Task: estimate the HSE06 (relaxed in HSE06) result for interstitial H in amorphous InGaZnO4 of low density (5.53 g/cm³) (168-atom sample no. 8, Fermi level at the conduction band minimum, against ½H2) (remark: a learned potential made the glass; not checked against measurements; includes a lasting rearrangement of the glass).
Answer: defect formation energy at the lowest-energy site (q = -1, OH beside two trapped electrons) -0.38 eV

Q: What does HSE06 give for H at an interstitial site in a-Ga<sub>2</sub>O<sub>3</sub> (structure 4, 180 atoms per cell, E<sub>F</sub> = E<sub>C</sub>, μ = ½E(H<sub>2</sub>)) (remark: a learned potential made the glass; not checked against measurements; includes a lasting rearrangement of the glass)?
A: The defect formation energy at the lowest-energy site (q = -1, OH beside two trapped electrons) is -0.23 eV.